Calculated properties

Within transition-state theory on RPBE with r2SCAN+rVV10's prefactor, a single Co adatom on Ta(110) (remark: the same calculation in r2SCAN+rVV10 missed its lab check on barriers; functionals disagree on its spin) is found to have a jump rate per path along the easiest diffusion direction at 25 °C of 4800 s⁻¹, a jump rate per path along the easiest diffusion direction at 100 °C of 270000 s⁻¹, a jump rate per path along the easiest diffusion direction at 250 °C of 2.7e+07 s⁻¹ and a jump rate per path along the easiest diffusion direction at 400 °C of 3.4e+08 s⁻¹.

a single W adatom on Ru(0001) under 3% of biaxial compression was studied in transition-state theory on RPBE with r2SCAN+rVV10's prefactor (remark: not checked against measurements), where its jump rate per path along the easiest diffusion direction at 25 °C equals 230 s⁻¹, its jump rate per path along the easiest diffusion direction at 100 °C equals 24000 s⁻¹, its jump rate per path along the easiest diffusion direction at 250 °C equals 4.7e+06 s⁻¹ and its jump rate per path along the easiest diffusion direction at 400 °C equals 8.9e+07 s⁻¹.

a single adsorbed iridium atom on (100)-oriented copper strained 1.5% in biaxial tension was studied in transition-state theory on PBEsol with r2SCAN+rVV10's prefactor (remark: not checked against measurements), where its jump rate per path along the easiest diffusion direction at 25 °C equals 3.4e-09 s⁻¹, its jump rate per path along the easiest diffusion direction at 100 °C equals 5.5e-05 s⁻¹, its jump rate per path along the easiest diffusion direction at 250 °C equals 3.5 s⁻¹ and its jump rate per path along the easiest diffusion direction at 400 °C equals 1600 s⁻¹.

Within transition-state theory on RPBE, a single Zr adatom on Co(0001) (remark: the same calculation in r2SCAN+rVV10 missed its lab check on barriers) is found to have a jump rate per path along the easiest diffusion direction at 25 °C of 1.2e+09 s⁻¹, a jump rate per path along the easiest diffusion direction at 100 °C of 5.5e+09 s⁻¹, a jump rate per path along the easiest diffusion direction at 250 °C of 3e+10 s⁻¹ and a jump rate per path along the easiest diffusion direction at 400 °C of 7.6e+10 s⁻¹.

Within transition-state theory on r2SCAN+rVV10, a lone Ir ad-atom directly on AlN(10$\bar{1}$0), with no layer in between (remark: this method missed its lab check on barriers; assumes that the spin changes freely along the path) is found to have a jump rate per path along the easiest diffusion direction at 25 °C of 3.4e+06 s⁻¹, a jump rate per path along the easiest diffusion direction at 100 °C of 5.1e+07 s⁻¹, a jump rate per path along the easiest diffusion direction at 250 °C of 1.2e+09 s⁻¹ and a jump rate per path along the easiest diffusion direction at 400 °C of 6.5e+09 s⁻¹.

Within transition-state theory on r2SCAN+rVV10, a lone F ad-atom directly on TiN(100), with no layer in between (remark: this method missed its lab check on barriers; the program warned about an electronic state) is found to have a jump rate per path along the easiest diffusion direction at 25 °C of 0.0034 s⁻¹, a jump rate per path along the easiest diffusion direction at 100 °C of 3.6 s⁻¹, a jump rate per path along the easiest diffusion direction at 250 °C of 10000 s⁻¹ and a jump rate per path along the easiest diffusion direction at 400 °C of 830000 s⁻¹.

a single Au adatom on Al(111) was studied in transition-state theory on r2SCAN+rVV10 (remark: this method missed its lab check on barriers; only a scale, as the barrier is under 3 kT), where its jump rate per path along the easiest diffusion direction at 250 °C equals 7.2e+10 s⁻¹ and its jump rate per path along the easiest diffusion direction at 400 °C equals 1.4e+11 s⁻¹.

an individual Cu atom on the (111) surface of Ag was studied in transition-state theory on RPBE with r2SCAN+rVV10's prefactor (remark: the same calculation in r2SCAN+rVV10 missed its lab check on barriers; only a scale, as the barrier is under 3 kT), where its jump rate per path along the easiest diffusion direction at 25 °C equals 1.3e+11 s⁻¹, its jump rate per path along the easiest diffusion direction at 100 °C equals 2.2e+11 s⁻¹, its jump rate per path along the easiest diffusion direction at 250 °C equals 4.2e+11 s⁻¹ and its jump rate per path along the easiest diffusion direction at 400 °C equals 6e+11 s⁻¹.

a single Cu adatom on monolayer 1T-PtSe2 was studied in transition-state theory on HSE06//r2SCAN+rVV10 with r2SCAN+rVV10's prefactor (remark: the same calculation in r2SCAN+rVV10 missed its lab check on barriers; may depend on the cell and k-mesh; only a scale, as the barrier is under 3 kT), where its jump rate per path along the easiest diffusion direction at 400 °C equals 1.7e+11 s⁻¹.

Within transition-state theory on r2SCAN+rVV10, an isolated Ta adatom on the clean p(2×2) buckled-dimer Si(100) surface (remark: this method missed its lab check on barriers) is found to have a jump rate per path along the easiest diffusion direction at 25 °C of 4.2e-24 s⁻¹, a jump rate per path along the easiest diffusion direction at 100 °C of 7.4e-17 s⁻¹, a jump rate per path along the easiest diffusion direction at 250 °C of 1.4e-08 s⁻¹ and a jump rate per path along the easiest diffusion direction at 400 °C of 0.00053 s⁻¹.

Cu/Ir(111) (single adatom, 1.5% biaxial compression) was studied in transition-state theory on RPBE with r2SCAN+rVV10's prefactor (remark: not checked against measurements), where its jump rate per path along the easiest diffusion direction at 25 °C equals 1.4e+10 s⁻¹ and its jump rate per path along the easiest diffusion direction at 100 °C equals 3.9e+10 s⁻¹.

Within transition-state theory on RPBE with r2SCAN+rVV10's prefactor, a single Mo adatom on Mo(110) with Ni in a quarter of its top layer (remark: not checked against measurements; the added element's arrangement is assumed) is found to have a jump rate per path along the easiest diffusion direction at 25 °C of 0.0057 s⁻¹, a jump rate per path along the easiest diffusion direction at 100 °C of 5.2 s⁻¹, a jump rate per path along the easiest diffusion direction at 250 °C of 12000 s⁻¹ and a jump rate per path along the easiest diffusion direction at 400 °C of 910000 s⁻¹.

a single Ru adatom on 1 ML pseudomorphic Ag/Pt(111) was studied in transition-state theory on r2SCAN+rVV10 with PBEsol's prefactor (remark: not checked against measurements; the slab's magnetism may be an artefact; the added element's arrangement is assumed; only a scale, as the barrier is under 3 kT), where its jump rate per path along the easiest diffusion direction at 25 °C equals 2.5e+11 s⁻¹, its jump rate per path along the easiest diffusion direction at 100 °C equals 3.8e+11 s⁻¹, its jump rate per path along the easiest diffusion direction at 250 °C equals 6e+11 s⁻¹ and its jump rate per path along the easiest diffusion direction at 400 °C equals 7.7e+11 s⁻¹.

Within transition-state theory on rev-vdW-DF2 with r2SCAN+rVV10's prefactor, Mo_1 on monolayer WS$_{2}$ (remark: the same calculation in r2SCAN+rVV10 missed its lab check on barriers; assumes that the spin changes freely along the path; functionals disagree on its spin) is found to have a jump rate per path along the easiest diffusion direction at 25 °C of 870000 s⁻¹, a jump rate per path along the easiest diffusion direction at 100 °C of 1.6e+07 s⁻¹, a jump rate per path along the easiest diffusion direction at 250 °C of 4.7e+08 s⁻¹ and a jump rate per path along the easiest diffusion direction at 400 °C of 3e+09 s⁻¹.

Within transition-state theory on PBEsol with r2SCAN+rVV10's prefactor, a single Pd adatom on a (1×1) Pd monolayer on W(110) (remark: not checked against measurements; the added element's arrangement is assumed) is found to have a jump rate per path along the easiest diffusion direction at 25 °C of 2.4e+06 s⁻¹, a jump rate per path along the easiest diffusion direction at 100 °C of 3.5e+07 s⁻¹, a jump rate per path along the easiest diffusion direction at 250 °C of 7.6e+08 s⁻¹ and a jump rate per path along the easiest diffusion direction at 400 °C of 4.2e+09 s⁻¹.

a single Ru adatom on graphene under 3% of biaxial tension was studied in transition-state theory on r2SCAN+rVV10 (remark: this method missed its lab check on barriers), where its jump rate per path along the easiest diffusion direction at 25 °C equals 470 s⁻¹, its jump rate per path along the easiest diffusion direction at 100 °C equals 55000 s⁻¹, its jump rate per path along the easiest diffusion direction at 250 °C equals 1.2e+07 s⁻¹ and its jump rate per path along the easiest diffusion direction at 400 °C equals 2.5e+08 s⁻¹.

a lone aluminum adatom on otherwise adsorbate-free β-Mo$_{2}$N(001) was studied in transition-state theory on RPBE with rev-vdW-DF2's prefactor (remark: the same calculation in r2SCAN+rVV10 missed its lab check on barriers), where its jump rate per path along the easiest diffusion direction at 25 °C equals 0.84 s⁻¹, its jump rate per path along the easiest diffusion direction at 100 °C equals 330 s⁻¹, its jump rate per path along the easiest diffusion direction at 250 °C equals 300000 s⁻¹ and its jump rate per path along the easiest diffusion direction at 400 °C equals 1.3e+07 s⁻¹.

a single Si_ad on clean NiSi(010) (standard Pnma setting, b shorter than a and c) was studied in transition-state theory on rev-vdW-DF2 with r2SCAN+rVV10's prefactor (remark: the same calculation in r2SCAN+rVV10 missed its lab check on barriers; the thin slab distorts; the surface is metastable, as it has a lower form), where its jump rate per path along the easiest diffusion direction at 25 °C equals 0.00092 s⁻¹, its jump rate per path along the easiest diffusion direction at 100 °C equals 1.4 s⁻¹, its jump rate per path along the easiest diffusion direction at 250 °C equals 6000 s⁻¹ and its jump rate per path along the easiest diffusion direction at 400 °C equals 620000 s⁻¹.

Within transition-state theory on RPBE with r2SCAN+rVV10's prefactor, a single Mo adatom on bare CoSi2(111), ending in a Si-Co-Si trilayer (remark: the same calculation in r2SCAN+rVV10 missed its lab check on barriers) is found to have a jump rate per path along the easiest diffusion direction at 25 °C of 1.9e-28 s⁻¹, a jump rate per path along the easiest diffusion direction at 100 °C of 3e-20 s⁻¹, a jump rate per path along the easiest diffusion direction at 250 °C of 6.9e-11 s⁻¹ and a jump rate per path along the easiest diffusion direction at 400 °C of 1.1e-05 s⁻¹.

Within transition-state theory on RPBE with PBEsol's prefactor, a Rh monomer on a pseudomorphic Ir monolayer supported on Rh(111) (remark: not checked against measurements; the added element's arrangement is assumed) is found to have a jump rate per path along the easiest diffusion direction at 25 °C of 4.9e+08 s⁻¹, a jump rate per path along the easiest diffusion direction at 100 °C of 2.7e+09 s⁻¹, a jump rate per path along the easiest diffusion direction at 250 °C of 1.8e+10 s⁻¹ and a jump rate per path along the easiest diffusion direction at 400 °C of 5.4e+10 s⁻¹.

Ni_1 on monolayer MoS$_{2}$ was studied in transition-state theory on rev-vdW-DF2 with r2SCAN+rVV10's prefactor (remark: the same calculation in r2SCAN+rVV10 missed its lab check on barriers), where its jump rate per path along the easiest diffusion direction at 25 °C equals 0.054 s⁻¹, its jump rate per path along the easiest diffusion direction at 100 °C equals 35 s⁻¹, its jump rate per path along the easiest diffusion direction at 250 °C equals 56000 s⁻¹ and its jump rate per path along the easiest diffusion direction at 400 °C equals 3.4e+06 s⁻¹.

a single adsorbed molybdenum atom on (0001)-oriented titanium strained 1.5% in biaxial tension was studied in transition-state theory on RPBE with PBEsol's prefactor (remark: not checked against measurements; functionals disagree on its spin; only a scale, as the barrier is under 3 kT), where its jump rate per path along the easiest diffusion direction at 400 °C equals 1.1e+11 s⁻¹.

a single Au adatom on bare GaN(10-10) was studied in transition-state theory on r2SCAN+rVV10 (remark: this method missed its lab check on barriers), where its jump rate per path along the easiest diffusion direction at 25 °C equals 29000 s⁻¹, its jump rate per path along the easiest diffusion direction at 100 °C equals 1.3e+06 s⁻¹, its jump rate per path along the easiest diffusion direction at 250 °C equals 1e+08 s⁻¹ and its jump rate per path along the easiest diffusion direction at 400 °C equals 1.1e+09 s⁻¹.

Within transition-state theory on RPBE, an individual Fe atom on the (111) surface of Ni (remark: the same calculation in r2SCAN+rVV10 missed its lab check on barriers; only a scale, as the barrier is under 3 kT) is found to have a jump rate per path along the easiest diffusion direction at 100 °C of 1.4e+11 s⁻¹, a jump rate per path along the easiest diffusion direction at 250 °C of 3.2e+11 s⁻¹ and a jump rate per path along the easiest diffusion direction at 400 °C of 5.1e+11 s⁻¹.